First-principles data

According to BEEF-vdW, the Pd3Te2(100) surface (Cmcm, orthorhombic) (slab thickness = 7.8 Å) (remark: doubtful) has a density of states within about 0.2 eV of the Fermi level of 0.533 states/eV per atom.
According to HSE06+D3(BJ), Zr2Sn3S10 (P-3m1) has a calculated widest gap near the Fermi level of 1.790 eV and a calculated gap between filled and empty levels of 1.790 eV.
According to HISS, the NaNiO6I(11-20) surface (P312, trigonal) (slab thickness = 7.4 Å) has an ionization potential of 9.5 eV.
According to DFT-PBEsol, the ordered Mg0.5Zn0.5La(110) surface (P4/mmm, tetragonal) (slab thickness = 8.0 Å) has a surface energy of 0.9 J/m².
At the DFT-PBEsol level, Sb(Pd)[0] in Pd3SbO8 (R-3m, rhombohedral) (24 atoms per supercell) shows a density of states within about 0.4 eV of the Fermi level of 0.469 states/eV per atom.
At the HSEsol level, BaSr3SeTe3 (Amm2, orthorhombic) shows a calculated band gap of 2.4 eV.
At the DFT-PBEsol level, the Ni6GaAl5(010) surface (Cmmm, orthorhombic) (slab thickness = 12.2 Å) shows a density of states within about 0.2 eV of the Fermi level of 0.457 states/eV per atom.
According to DFT-r2SCAN, InGa5P6 (P-4m2, tetragonal) has a lattice constant a of 3.901 Å and a lattice constant c of 16.63 Å.
At the r2SCAN+rVV10 level, the V3Cr2Ru(101) surface (P4/mmm, tetragonal) (slab thickness = 11.0 Å) shows a surface energy of 3.8 J/m².
According to GAM, Al(Si) in scandium monosilicide (Pnma, orthorhombic) (on 1 of 16 sublattice sites) has a density of states within about 0.4 eV of the Fermi level of 0.499 states/eV per atom.
At the AM05 level, Ni(Rh) in W2RhCo (I4/mmm, tetragonal) (on 1 of 8 sublattice sites) shows a density of states within about 0.4 eV of the Fermi level of 0.663 states/eV per atom.
According to HSE12s, the (11-20) surface of BeZn4S3Te2 (R3m) (7.9 Å film) has an ionization potential of 5.9 eV.
At the DFT (LDA) level, the RuPtZnAl(110) surface (F-43m, cubic) (slab thickness = 17.0 Å) (remark: doubtful) shows a density of states within about 0.2 eV of the Fermi level of 0.521 states/eV per atom.
At the DFT-HSE06 level, La(Ti) in Cu3Au-type TiPt3 (on 1 of 8 sublattice sites) (remark: doubtful) shows a substitution energy of 0.5 eV.
At the DFT-PBEsol level, V(P)[0] (site 2 of 5) in In7GaP5As3 (P3m1, trigonal) (48 atoms per supercell) shows a calculated gap between filled and empty levels of 0.000 eV.
At the HISS+SOC level, the YRh2B2C(100) surface (I4/mmm, tetragonal) (slab thickness = 3.7 Å) shows a work function of 4.1 eV.